Computed values

monoclinic As2 O3 (P2/c, monoclinic) was studied in r²SCAN+D4, where its net magnetic moment equals 0.00 μB/atom.

monoclinic Cd2 Cr2 O5 (C2/m, monoclinic) was studied in r²SCAN+U, where its net magnetic moment equals 0.00 μB/atom.

Within r²SCAN linear response, mean field, monoclinic Co2 S1 Se3 Sn1 (Cm, monoclinic) (transition: Néel) is found to have a mean-field Néel temperature by linear response of 470 K.

Within r²SCAN+rVV10, triclinic Cd1 Cl4 I2 Tc1 (P-1, triclinic) is found to have a formation energy of -0.86 eV/atom.

Within r²SCANh, Li5Cu3Se4 (P-43m) is found to have a volume of 16.6 Å³/atom.

Within r2SCAN, tetragonal Cd2 Ir1 (P4/mmm, tetragonal) is found to have a theoretical band gap of 0.00 eV.

Within HSE06, orthorhombic Ba1 Cu1 Se2 Te1 Y1 (Cmcm, orthorhombic) is found to have a volume of 28.7 Å³/atom.

rhombohedral B3 F13 Li4 (R3, rhombohedral) was studied in PBE, where its bulk modulus equals 15 GPa.